Calculated properties

compound; system; method; remark; result
pristine Pt(111); ordered monolayer of the phosphonic acid C2H7O3P (R-PO(OH)2 → RPO3H* + ½ H2, R = ethyl), 5 molecules per nm², 1 per cell; BEEF-vdW on rev-vdW-DF2 geometries; "this kind of calculation missed its lab check; such changes were mostly too negative; includes a rearrangement of the surface"; work function difference (coated minus uncoated) -2.17 eV
bare Al(111); ordered monolayer of the carboxylic acid C13H10O2 (R-COOH → RCOO* + ½ H2, R = biphenyl-4-yl), 4.84 molecules per nm², 2 per cell; rev-vdW-DF2; "this kind of calculation missed its lab check; such changes were mostly too negative; a thicker slab binds a little more weakly"; work function difference (coated minus uncoated) -1.58 eV
pristine (110) surface of rutile TiO2; ordered monolayer of the phosphonic acid C6H6F9O3P (R-PO(OH)2 → RPO3H* + H*, R = 1H,1H,2H,2H-perfluorohexyl, H* on a surface anion), 2.61 molecules per nm², 1 per cell; BEEF-vdW on rev-vdW-DF2 geometries; "this kind of calculation missed its lab check; sensitive to the slab's thickness; such changes were mostly too negative"; WF shift vs. uncoated substrate (flat-band vacuum-level step) 0.29 eV
pristine (110) surface of rutile GeO2; ordered monolayer of the alcohol C8H18O (R-OH → RO* + H*, R = octyl, H* on a surface anion), 3.74 molecules per nm², 2 per cell; BEEF-vdW on rev-vdW-DF2 geometries; "this kind of calculation missed its lab check; sensitive to the slab's thickness; such changes were mostly too negative; protons moved, so the layer isn't quite the equation's product"; WF shift vs. uncoated substrate (flat-band vacuum-level step) -2.28 eV
bare tetragonal SrTiO3(001), SrO-ended; ordered monolayer of the thiol C8H18S (R-SH → RS* + H*, R = octyl, H* on a surface anion), 4.95 molecules per nm², 3 per cell; optB88-vdW on rev-vdW-DF2 geometries; "this kind of calculation missed its lab check; such changes were mostly too negative; protons moved, so the layer isn't quite the equation's product"; WF shift vs. uncoated substrate (flat-band vacuum-level step) 1.94 eV
adsorbate-free α-Al2O3(0001); ordered monolayer of the carboxylic acid C8H8O2 (R-COOH → RCOO* + H*, R = benzyl, H* on a surface anion), 2.56 molecules per nm², 1 per cell; rev-vdW-DF2; "this kind of calculation missed its lab check; such changes were mostly too negative"; WF shift vs. uncoated substrate (flat-band vacuum-level step) -1.44 eV
bare rutile SnO2(110); ordered monolayer of the thiol C11H25NS (R-SH → RS* + H*, R = 11-aminoundecyl, H* on a surface anion), 3.11 molecules per nm², 2 per cell; r²SCAN+rVV10 on rev-vdW-DF2 geometries; "this kind of calculation missed its lab check; sensitive to the slab's thickness; such changes were mostly too negative"; WF shift vs. uncoated substrate (flat-band vacuum-level step) -1.17 eV
bare Ta(110); ordered monolayer of the phosphonic acid C7H9O3P (R-PO(OH)2 → RPO3H* + ½ H2, R = benzyl), 3.72 molecules per nm², 2 per cell; BEEF-vdW on rev-vdW-DF2 geometries; "this kind of calculation missed its lab check; such changes were mostly too negative"; work function difference (coated minus uncoated) -2.15 eV
clean MgO(100); ordered monolayer of the thiol C18H38S (R-SH → RS* + H*, R = octadecyl, H* on a surface anion), 3.79 molecules per nm², 1 per cell; BEEF-vdW on rev-vdW-DF2 geometries; "this kind of calculation missed its lab check; such changes were mostly too negative; protons moved, so the layer isn't quite the equation's product"; WF shift vs. uncoated substrate (flat-band vacuum-level step) -0.96 eV
diamond(111), with one H on each top C atom; ordered monolayer of the alkyne C6H10 (C-H* + R-C≡CH → C-CH=CHR*, R = butyl), 4.56 molecules per nm², 1 per cell; rev-vdW-DF2; "this kind of calculation missed its lab check; such changes were mostly too negative"; WF shift vs. uncoated substrate (flat-band vacuum-level step) -0.50 eV
uncoated beta-Mo2N(001); ordered monolayer of the carboxylic acid C13H26O2 (R-COOH → RCOO* + ½ H2, R = dodecyl), 3.69 molecules per nm², 2 per cell; rev-vdW-DF2; "this kind of calculation missed its lab check; r2SCAN+rVV10's magnetism here may be an artefact; such changes were mostly too negative"; work function difference (coated minus uncoated) -0.96 eV
bare CoSi2(111), ending in a Si-Co-Si trilayer; ordered monolayer of the phosphonic acid C8H19O3P (R-PO(OH)2 → RPO3H* + ½ H2, R = octyl), 4.1 molecules per nm², 2 per cell; optB88-vdW on rev-vdW-DF2 geometries; "this kind of calculation missed its lab check; such changes were mostly too negative; noisy by about 0.05 eV; a packing that reacted further is lower, so the layer may not last; a proton has passed between the heads, so the equation gives their average form; includes a rearrangement of the surface"; work function difference (coated minus uncoated) -2.79 eV